Task: estimate the PET-OMat-S (machine-learned potential) result for PdNi2 [P-3m1].
Answer: Hill-averaged shear modulus G_H 71.55 GPa, Hill-averaged Young's modulus 190.4 GPa, c11 305.4 GPa, c12 143.5 GPa, c13 117.0 GPa and c33 317.2 GPa

Q: What does DFT-HSE06 give for RuPt5Ag4Cu4 [P1]?
A: The E_form is 0.00 eV atom⁻¹.

Q: What does SOGGA11 give for a neutral Sb vacancy (site 3 of 3) in In4AlP2Sb3 [P1] (30-atom cell, from the pure elements) (remark: doubtful: it includes the strain energy of another functional's geometry)?
A: The energy of formation is 1.16 eV.

Q: What does DFT-HSE06 give for cubic ZnPb3Si2 [#224]?
A: The theoretical band gap is 0.00 eV.

Task: estimate the DFT-PBEsol result for monoclinic Fe2Co5Ni5 [#12].
Answer: E_form -0.02 eV atom⁻¹

Task: estimate the MACE-MPA-0 (machine-learned potential) result for cubic Ba3InO [#221].
Answer: K_0 32 GPa

Task: estimate the DFT-r2SCAN result for the neutral Ba vacancy (V_Ba) in cubic Ba2OsH6 [#225] (36-atom cell).
Answer: average nearest-neighbor outward relaxation at the defect site 0.107 angstrom and maximum host-atom displacement Δr_max 0.136 angstrom

Task: estimate the revTPSS result for the (010) surface of orthorhombic LiAlSe2 (lithium aluminum diselenide) [#33] (16.5 Å film).
Answer: ionization potential (IP) 6.29 eV

Q: What does DFT-r2SCAN give for the (11-20) surface of trigonal RbScGeCl6 [#149] (6.7 Å film)?
A: The surface energy per unit area is 0.10 J/m2.

Task: estimate the DFT-HSE06 result for monoclinic Sc5SiSeS3 [#8].
Answer: electronic density of states near the Fermi level (within about 0.4 eV) 0.348 states/eV per atom and energy of mixing ΔE_mix (reference states: Sc5SiSe4 and Sc5SiS4, both in space group I4/m) 7.946 meV atom⁻¹

Task: estimate the HISS result for the (101) surface of tetragonal Ga2SnBi2 [#139] (11.2 Å film) (remark: doubtful: it includes the strain energy of another functional's geometry).
Answer: surface energy per unit area 0.33 J/m2

Task: estimate the SCAN result for the (010) surface of orthorhombic ordered In0.2Al0.8As0.6Sb0.4 [#44] (8.4 Å film).
Answer: electron affinity χ 4.11 eV

Task: estimate the DFT-PBEsol result for trigonal Pt2In3 [#164].
Answer: electronic density of states near the Fermi level (within about 0.4 eV) 0.239 states/eV per atom

Q: What does TM give for a neutral Pd-on-Fe antisite in a sheet of FePd2O6 (36-atom cell, from the pure elements) (remark: doubtful: it includes the strain energy of another functional's geometry)?
A: The energy of formation is 2.02 eV.

Task: estimate the DFT-HSE06 result for the (100) surface of tetragonal In4GeS3 [#139] (8.4 Å film) (remark: doubtful: it includes the strain energy of another functional's geometry).
Answer: surface energy per unit area 0.32 J/m2

Task: estimate the DFT-PBEsol result for Fe substituting for Mo (Fe_Mo) (next to 12 Al) in monoclinic TiMo2Al8 [#8] (1 in 10).
Answer: substitution energy 0.79 eV